DFT results

| compound | system | method | remark | result |
|---|---|---|---|---|
| bare TaN(100) (cubic, distorted) | inhibitor layer of butylphosphonic acid (bound by BuPO3H2 → PC4H10O3* + ½ H2), 1.54 nm² surface unit cell | RPBE//r2SCAN+rVV10 | r2SCAN+rVV10 missed its lab check on layers' densities and losses; its electronic state is in doubt; r2SCAN+rVV10's magnetism here may be an artefact | areal density at saturation (limit: no sites left, or further molecules bound more than 1.9 eV less strongly than the first) 5.2 molecules per nm² |
| GaN(0001), with OH on three in four of the top Ga atoms and H2O on the rest | inhibitor layer of aniline (bound by aniline + OH* → C6H6N* + H2O), 1.05 nm² cell | HSE06-D3(BJ)//r2SCAN+rVV10 | r2SCAN+rVV10 missed its lab check on layers' densities and losses; sensitive to the site; some protons have moved; the slab has a lower form; this layer may not form | areal density at saturation (limit: no sites left, or further molecules bound more than 0.5 eV less strongly than the first) 2.9 molecules per nm² |
| amorphous HfO2 with 6.7 OH per nm² | inhibitor layer of benzoic acid (bound by PhCOOH + OH* → C7H5O2* + H2O), 1.19 nm² cell | r2SCAN+rVV10 | this method missed its lab check on layers' densities and losses; one patch of a glass that a learned potential made | areal density at saturation (limit: no sites left, or further molecules bound more than 1.0 eV less strongly than the first) 5.0 molecules per nm² |
| uncovered WC(0001) terminated by W | inhibitor layer of (dimethylamino)trimethylsilane (bound by SiMe3(NMe2) → SiC4H12N* + CH3*), 0.88 nm² surface unit cell | rev-vdW-DF2//r2SCAN+rVV10 | r2SCAN+rVV10 missed its lab check on layers' densities and losses; another form of the layer is likelier; sensitive to the site; this form may be reached only by further steps | areal density at saturation (limit: no sites left, or further molecules bound more than 1.0 eV less strongly than the first) 1.1 molecules per nm² |
| (2×1)-O/W(110) with 1/2 ML of O at 3-fold sites | inhibitor layer of aniline (bound by aniline → C6H6N* + ½ H2), 1.70 nm² surface unit cell | rev-vdW-DF2//r2SCAN+rVV10 | r2SCAN+rVV10 missed its lab check on layers' densities and losses | areal density at saturation (limit: no sites left, or further molecules bound more than 0.6 eV less strongly than the first) 3.5 molecules per nm² |
| bare TiN(100) | inhibitor layer of tris(dimethylamino)(methyl)silane (bound by SiMe(NMe2)3 → SiC7H20N3* + ½ H2), 1.78 nm² cell | RPBE//r2SCAN+rVV10 | r2SCAN+rVV10 missed its lab check on layers' densities and losses; its electronic state is in doubt; this layer may not form | areal density at saturation (limit: no sites left, or further molecules bound more than 0.5 eV less strongly than the first) 1.7 molecules per nm² |
| bare Cu(111) | inhibitor layer of CF3C2H4SH (bound by CF3C2H4SH → C3H4SF3* + ½ H2), 1.48 nm² cell | rev-vdW-DF2//r2SCAN+rVV10 | r2SCAN+rVV10 missed its lab check on layers' densities and losses | areal density at saturation (limit: no sites left, or further molecules bound more than 0.9 eV less strongly than the first) 6.1 molecules per nm² |
| clean (111) facet of Ir | inhibitor layer of butanethiol (bound by BuSH → C4H9S* + ½ H2), 1.59 nm² surface unit cell | RPBE//r2SCAN+rVV10 | r2SCAN+rVV10 missed its lab check on layers' densities and losses | areal density at saturation (limit: no sites left, or further molecules bound more than 1.9 eV less strongly than the first) 5.0 molecules per nm² |
| clean (110) facet of Mo | inhibitor layer of (dimethylamino)dimethyl(3,3,3-trifluoropropyl)silane (bound by SiMe2(C2H4CF3)(NMe2) → SiC7H15NF3* + ½ H2), 1.54 nm² surface unit cell | RPBE//r2SCAN+rVV10 | r2SCAN+rVV10 missed its lab check on layers' densities and losses | areal density at saturation (limit: no sites left, or further molecules bound more than 1.1 eV less strongly than the first) 2.0 molecules per nm² |